Calculated properties

## thiourea (CH₄N₂S) phase VI
r2SCAN+D3(BJ) results
cell parameter a: 7.170 Å
lattice parameter b: 24.93 Å
unit-cell parameter c: 5.576 Å
density: 1.522 g/cm3
avg. NN distance rNN: 1.141 Å
d_min(N–first shell): 1.011 Å

## TiNi₅ in C2/m, monoclinic
EAM (force field) results
volume per atom: 11.7 A^3/atom

## antifluorite Mg₂Ge
HSE06 results
computed minimum direct energy gap: 1.797 eV
expt.: smallest direct gap 1.64 eV

## Li₄Zn₃ in R3̄m, rhombohedral, initially R3̄m
r2SCAN results
volume per atom: 14.8 A^3/atom